sigma-5 (210)[001] symmetric tilt grain boundary in fcc Au with C impurity, one impurity atom per 0.76 nm² by DFT (r2SCAN) (remark: not checked against measurements) => solute segregation energy at the fracture surface, lowest-energy site of both surfaces, relative to an interstitial site in bulk Au (negative means attraction to the surface) -1.10 eV